Q: What does r2SCAN give for a (011̄2) slab of Na₂BaMg(PO₄)₂ (No. 147) (terminated by O over NaO)?
A: The outer atoms move out from slab middle (O) is -0.32 Å.

Q: What does HSE06 give for the (31-1) surface of KTlO (C2/m) (ending in KTlO over KTlO, from the bulk band edges)?
A: The ionization potential is 3.61 eV.